Calculated properties

Q: What does PBE0@PBE give for a sheet of InBr (Cmcm) (3 layers)?
A: The ionization potential (IP) is 5.1 eV.